Calculated properties

Q: What does RPBE on rescaled r2SCAN geometries give for a freestanding (110) thin film (t = 0.63 nm) of cubic tantalum(IV) carbide [Fm-3m] (4-layer slab) (remark: this method missed its lab check on elements' work functions)?
A: The workfunction ϕ is 4.03 eV.

Task: estimate the PBEsol result for α-In2Se3-type monolayer Al2Se2Te (Se-Al-Se-Al-Te, bottom to top) (initialized polar with the tetrahedrally coordinated metal underneath the octahedrally coordinated one, then relaxed) (remark: not checked against measurements).
Answer: lattice parameter 3.861 Å, thickness from atomic positions (z_max − z_min) 6.37 Å, out-of-plane offset of the central anion from the metals' mean height, positive upward 0.405 Å, vertical 2D polarization (up is positive) -12.62 pC/m and electrostatic potential offset of the upper vacuum from the lower vacuum -1.425 V

Q: What does LAK on r2SCAN geometries give for an O atom (bonded to 4 Zn; 3.07 Å from the defect) at an O vacancy holding one H (charge -1; as H on metal; the missing O was bonded to 2 Ga and 1 Zn; nearest metals Ga at 1.9 Å, Zn at 2.1 Å, Ga at 2.6 Å, Zn at 3.0 Å and Zn at 3.1 Å) in a-GaZnO (Ga:Zn = 1:1) (remark: such values missed their lab check; a learned potential made the glass; metals trap two of the electrons)?
A: The electric quadrupole coupling constant C_Q of the O-17 nucleus is -2.38 MHz.

Task: estimate the HSE06 on r2SCAN geometries result for an O atom (bonded to 3 Ga; 3.92 Å from the defect) at interstitial H (charge +1; as a hydroxyl; nearest metals Ga at 2.4 Å, Zn at 2.5 Å, Ga at 3.1 Å, Ga at 3.2 Å and Ga at 3.3 Å) in a-InGaZnO (In:Ga:Zn = 1:4:1) (remark: such values missed their lab check; a learned potential made the glass; includes a lasting rearrangement of the glass).
Answer: electric quadrupole coupling constant C_Q of the O-17 nucleus 6.41 MHz

Task: estimate the HSE06 result for Sn on Ga's site with added H near the interface of amorphous SiO2 on β-Ga2O3(-201) (at a depth of 2.6 Å inside the β-Ga2O3, measured from interface 1) (remark: one site in one model; its depth differs with its charge; not checked against measurements).
Answer: binding energy E_b referenced to an isolated H atom, positive for a bound state, with the defect charge unchanged at +1 1.32 eV

Q: What does DD-PBE0 on HSE06 geometries give for B incorporated on the Al sublattice adjacent to B incorporated on the Al sublattice in 2H-aluminium nitride (charge +1, spin 1/2, about C1 symmetry, nucleus: Al with 4 N at 1.88 to 1.93 Å, 4.29 Å from the atom with the most spin)?
A: The ²⁷Al quadrupolar coupling constant is 2.22 MHz and the spin density integrated over the atom's Voronoi cell is 0.011 electrons.

Task: estimate the r²SCAN result for interstitial H adjacent to Si incorporated on the La sublattice in A-lanthanum sesquioxide (charge +2, C1 but nearly Cs symmetry, local vibrational mode: the highest of 7, mainly a stretch of O-H) (remark: may depend on the cell's size and k-points).
Answer: harmonic frequency 3561 cm^-1, harmonic LVM frequency ω after D-for-H substitution at the defect 2591 cm^-1 and harmonic vibrational frequency with ¹⁸O substituted for ¹⁶O at an O site 0.97 Å from the defect H atom 3549 cm^-1

Task: estimate the HSE06 result for interstitial Li adjacent to La incorporated on the Hf sublattice in m-hafnium(IV) oxide (charge +2, spin 1, about C1 symmetry, nucleus: Hf with 7 O at 2.04 to 2.20 Å and 1 Li at 2.51 Å, 2.08 Å from the atom with the most spin) (remark: the isotropic part lacks core polarization).
Answer: ¹⁷⁷Hf A-tensor eigenvalue of smallest magnitude -10.9 MHz, hafnium-177 hyperfine interaction tensor eigenvalue with the middle absolute value -11.8 MHz and largest-magnitude principal value of the ¹⁷⁷Hf hyperfine tensor -12.4 MHz

Task: estimate the transition-state theory on r2SCAN+rVV10 result for a single Cr adatom supported on a MoTe2 monolayer sheet (remark: this method missed its lab check on barriers; the program warned about an electronic state).
Answer: rate constant k_hop(25 °C) per path, easiest direction 6.1e+08 s⁻¹, rate constant k_hop(100 °C) per path, easiest direction 3.6e+09 s⁻¹, rate constant k_hop(250 °C) per path, easiest direction 2.8e+10 s⁻¹ and rate constant k_hop(400 °C) per path, easiest direction 8.7e+10 s⁻¹

Task: estimate the optB86b-vdW on r2SCAN geometries result for Ge diffusion by exchange with a vacancy in cubic zirconium(IV) carbide [Fm-3m] (C-site substitutional–vacancy pair, vacancy also on the C site) (remark: the same calculation in r2SCAN missed its lab check).
Answer: diffusion activation energy at constant vacancy concentration 2.96 eV

Q: What does PBEsol give for antipolar Hf0.5Zr0.5O2 (orthorhombic, Pbca, No. 61) with cation-site occupancies of 6.25% La and 6.25% Gd and a compensating O-site vacancy fraction of 3.12% (zero external stress, random alloy modelled by one Hf14Zr14La2Gd2O62 SQS) (remark: not checked against measurements)?
A: The total energy relative to the ferroelectric orthorhombic phase (Pca21) is 0.7 meV per formula unit.

Task: estimate the rev-vdW-DF2 result for the elementary step HCHO* → CH2* + O* on CO-covered Mo(110) with 12.5 preadsorbed CO per nm² (surface cell area 1.12 nm²) (remark: this method missed its lab check on clean surfaces' barriers).
Answer: reaction barrier measured from the adsorbed reactant 0.93 eV, activation energy of the reverse reaction from the separately adsorbed products 2.23 eV and TS energy shift, covered minus clean surface, gas-referenced 1.90 eV

Q: What does DD-PBE0 on HSE06 geometries give for Al on Hf's site next to Ta on Hf's site in HfZrO4 [Pc] (polar orthorhombic phase, Hf and Zr in alternate (001) planes, charge -1, spin 1/2, about C1 symmetry, nucleus: Al with 6 O at 1.89 to 2.12 Å, part of the defect, 3.75 Å from the atom with the most spin) (remark: the isotropic part lacks core polarization)?
A: The ²⁷Al isotropic hyperfine coupling constant is 0.24 MHz and the ²⁷Al dipolar hyperfine coupling b (A_∥ = a_iso + 2b) is 0.37 MHz.

Q: What does HSE06-D3(BJ)//r2SCAN+rVV10 give for the ligand transfer F* + AlCl(CH3)2 → CH3* + AlFCl(CH3), which hands CH3 to a top Y atom (originally bonded to 3 O and 3 F) on fluorinated bixbyite Y2O3(111), F areal density 3.1 × 10¹⁴ cm⁻² (1.94 nm² surface cell) (remark: not checked against measurements; the ligand ends on another atom)?
A: The E_rxn, isolated reactants to isolated products is 0.86 eV.

Task: estimate the r2SCAN on r2SCAN+rVV10 geometries result for an Al atom (in C4H10Al; bonded to 2 C, and to O of the surface) of reacted AlEt3 (split into C4H11AlO (with OH from the slab, with no bond to the surface) and C2H5 (on Si)) on Si0.5Ge0.5(100), with OH on each dimer's Si and H on its Ge, on alternate sides of the row (coverage 0.82 per nm²) (remark: one random arrangement of the alloy; other products may be lower).
Answer: ground-state Bader charge of Al 2.28 e, Q_Bader of Al (final state, incl. core-hole charge) 2.33 e and increase in the adsorbate's Bader electron population with the core hole (an overestimate of the charge transfer) 0.27

Task: estimate the DLPNO-CCSD(T)/CBS//B3LYP-D4 plus ωB97M-V/SMD solvation result for the aqueous cleavage of the Si-N bond of Si(NH2)3-NH2 (a cluster model of silicon nitride) by HF (2 further explicit waters, etchant at 1 mol/L, associative path) (remark: this method missed its lab check; the change with temperature is unreliable; ωB97M-V's Si-N barriers are far below those from measured etch rates).
Answer: per-bond log10 TST rate (rate in s⁻¹) for 1 M etchant at T = 80 °C 10.2

Q: What does HSE06 give for a Si vacancy near the Si3N4/Si(001) interface (site with 4 bonded Si neighbours, 3.8 Å into Si from interface 1) (remark: one site in one model; the defect moves or rebonds away from this site; includes a wider rearrangement of the stack; the carrier is trapped on other atoms nearby; not converged with the cell's size; this method missed its lab check; includes rebonding)?
A: The configuration-coordinate difference ΔQ between the +2 and 0 charge states is 18.1 amu^½ Å.

Task: estimate the r2SCAN+rVV10 on rev-vdW-DF2 geometries result for an ordered monolayer of the carboxylic acid C9H18O2 (R-COOH → RCOO* + ½ H2, R = octyl) on bare WC(0001), ending in W (molecules packed at 5.47 per nm², 2 to a cell) (remark: this kind of calculation missed its lab check; such changes were mostly too negative).
Answer: work function difference (coated minus uncoated) -2.27 eV

Task: estimate the LAK on r2SCAN geometries result for an In atom (bonded to 6 O; 3.88 Å from the defect) at an O vacancy with one H 3.9 Å away (charge +1; as H on metal; the missing O was bonded to 1 In and 3 Zn; the metals nearest to the vacant site are Zn at 2.0 Å, Zn at 2.1 Å, Zn at 2.4 Å, In at 2.5 Å and In at 3.0 Å) in a-InGaZnO (In:Ga:Zn = 3:1:1) (remark: such values missed their lab check, which had only other elements; a learned potential made the glass; the sign means little, as η is near 1).
Answer: C_Q(¹¹⁵In) -179 MHz

Task: estimate the ωB97M-V/SMD//B3LYP-D4 result for the aqueous oxidation of the Ge-H bond of GeH2(SiH3)-H (a SiGe cluster model) by peracetic acid with HF (3 extra explicit H2O, preassociated etchant at 1 mol/L, concerted oxidation) (remark: this method missed its lab check; the change with temperature is unreliable; B3LYP-D4 and ωB97M-V disagree, so the saddle may be misplaced; probably too high, as this functional overestimates saddles with a long O-O bond; ωB97M-V's barriers for Ge and SiGe are far above those from measured etch rates).
Answer: activation free energy at 80 °C (largest rise from the reactants or any earlier minimum) 138.7 kJ mol⁻¹ and per-bond log10 TST rate (rate in s⁻¹) for 1 M preassociated etchant at T = 80 °C -7.6

Q: What does PBEsol on HSE06 geometries give for N on O's site next to S on O's site in alpha-quartz SiO2 [P3221] (charge 0, spin 1/2, about C1 symmetry)?
A: The net unpaired spin on all nitrogen atoms combined is 0.64 electrons, the net unpaired spin on all oxygen atoms combined is 0.11 electrons, the net unpaired spin on all sulfur atoms combined is 0.23 electrons and the net unpaired spin on all silicon atoms combined is 0.03 electrons.

Q: What does r²SCAN give for B at the Ir(111)/TiN(001) coincidence interface (1 solute per 1.02 nm², 16:11 surface unit cell match, twist angle 4.3°, TiN strain 3.6% and 0.3%) (remark: not checked against measurements; an idealized interface, with no sites tried inside the TiN)?
A: The E_seg at the most stable segregation site, relative to an interstitial site in bulk Ir (negative if bound) is -2.46 eV.

Task: estimate the r2SCAN-D4//ωB97X-D3(BJ) result for the gas-phase dissociative ionization e⁻ + BMe3(SMe2) → BMe2(SMe2)⁺ + CH3 + 2 e⁻ (remark: not checked against measurements).
Answer: minimum energy thermochemically required for the reaction at 0 K 8.41 eV

Task: estimate the r²SCAN result for interstitial H in cuprite (red copper oxide) (total spin moment of 0 μB in the +1 charge state and 1 μB in the 0 charge state, with a metastable structure in the +1 charge state) (remark: such values missed their lab check).
Answer: PL FWHM (0 K, electron capture, initial charge +1) 0.13 eV